According to HSE06 + spin-orbit coupling, CB electrons in HgCd3S4 in P-43m has a thermopower at 300 K for a doping level of 1e+18 cm⁻³ of -250 μV/K, a thermopower at 300 K for a doping level of 1e+19 cm⁻³ of -92 μV/K and a thermopower at 300 K for a doping level of 1e+20 cm⁻³ of -25 μV/K. According to HSE06 + spin-orbit coupling, p-type carriers in HfTiO4 in P-1 has a thermopower at 300 K for a doping level of 1e+18 cm⁻³ of 656 μV/K, a thermopower at 300 K for a doping level of 1e+19 cm⁻³ of 458 μV/K, a thermopower at 300 K for a doping level of 1e+20 cm⁻³ of 269 μV/K and a thermopower at 300 K for a doping level of 1e+21 cm⁻³ of 125 μV/K. According to r2SCAN + spin-orbit coupling, p-type carriers in brownmillerite Sr2ScGaO5 has a thermopower at 300 K for a doping level of 1e+18 cm⁻³ of 575 μV/K, a thermopower at 300 K for a doping level of 1e+19 cm⁻³ of 377 μV/K, a thermopower at 300 K for a doping level of 1e+20 cm⁻³ of 186 μV/K and a thermopower at 300 K for a doping level of 1e+21 cm⁻³ of 64 μV/K. At the r2SCAN + spin-orbit coupling level, CB electrons in Ba2Si3O8 in P21/c shows a thermopower at 300 K for a doping level of 1e+18 cm⁻³ of -398 μV/K, a thermopower at 300 K for a doping level of 1e+19 cm⁻³ of -208 μV/K and a thermopower at 300 K for a doping level of 1e+20 cm⁻³ of -70 μV/K. According to r2SCAN + spin-orbit coupling, CB electrons in kesterite Cu2ZnSnSe4 (remark: The undoped crystal's own electrons and holes change the coefficient by 10 μV/K or more up to 10¹⁸ per cm³ at 300 K, up to 10¹⁹ at 600 K and up to 10¹⁹ at 900 K, and the second set's often at heavier doping and lower temperature too. Those values hang on the gap, and on giving electrons and holes the same relaxation time. r2SCAN usually makes a gap too narrow. HSE06 gives these bands a gap of 0.75 eV) has a thermopower at 300 K for a doping level of 1e+18 cm⁻³ of -97 μV/K, a thermopower at 300 K for a doping level of 1e+19 cm⁻³ of -56 μV/K and a thermopower at 300 K for a doping level of 1e+20 cm⁻³ of -60 μV/K. At the HSE06 + spin-orbit coupling level, CB electrons in BiAlTeO6 in P-31c shows a thermopower at 300 K for a doping level of 1e+18 cm⁻³ of -402 μV/K, a thermopower at 300 K for a doping level of 1e+19 cm⁻³ of -211 μV/K, a thermopower at 300 K for a doping level of 1e+20 cm⁻³ of -74 μV/K and a thermopower at 300 K for a doping level of 1e+21 cm⁻³ of -45 μV/K. According to HSE06 + spin-orbit coupling, CB electrons in α-PbO2-type GeO2 has a thermopower at 300 K for a doping level of 1e+18 cm⁻³ of -318 μV/K, a thermopower at 300 K for a doping level of 1e+19 cm⁻³ of -139 μV/K and a thermopower at 300 K for a doping level of 1e+20 cm⁻³ of -37 μV/K. According to r2SCAN + spin-orbit coupling, CB electrons in 2H epsilon-GaSe has a thermopower at 300 K for a doping level of 1e+18 cm⁻³ of -455 μV/K, a thermopower at 300 K for a doping level of 1e+19 cm⁻³ of -290 μV/K, a thermopower at 300 K for a doping level of 1e+20 cm⁻³ of -151 μV/K and a thermopower at 300 K for a doping level of 1e+21 cm⁻³ of -47 μV/K. According to r2SCAN + spin-orbit coupling, p-type carriers in Bi2GeO5 in C2/c (remark: The holes are so heavy that they may hop rather than move in bands, which the calculation assumes) has a thermopower at 300 K for a doping level of 1e+18 cm⁻³ of 770 μV/K, a thermopower at 300 K for a doping level of 1e+19 cm⁻³ of 572 μV/K, a thermopower at 300 K for a doping level of 1e+20 cm⁻³ of 373 μV/K and a thermopower at 300 K for a doping level of 1e+21 cm⁻³ of 168 μV/K. According to r2SCAN + spin-orbit coupling, CB electrons in ZnIn3AsTe4 in P1 has a thermopower at 300 K for a doping level of 1e+18 cm⁻³ of -206 μV/K, a thermopower at 300 K for a doping level of 1e+19 cm⁻³ of -70 μV/K and a thermopower at 300 K for a doping level of 1e+20 cm⁻³ of -56 μV/K. According to r2SCAN + spin-orbit coupling, electrons in Mg3MoO6 in R-3 has a thermopower at 300 K for a doping level of 1e+18 cm⁻³ of -753 μV/K, a thermopower at 300 K for a doping level of 1e+19 cm⁻³ of -555 μV/K, a thermopower at 300 K for a doping level of 1e+20 cm⁻³ of -358 μV/K and a thermopower at 300 K for a doping level of 1e+21 cm⁻³ of -171 μV/K. According to r2SCAN + spin-orbit coupling, CB electrons in ZnHfF6 in Fm-3m has a thermopower at 300 K for a doping level of 1e+18 cm⁻³ of -425 μV/K, a thermopower at 300 K for a doping level of 1e+19 cm⁻³ of -232 μV/K and a thermopower at 300 K for a doping level of 1e+20 cm⁻³ of -78 μV/K.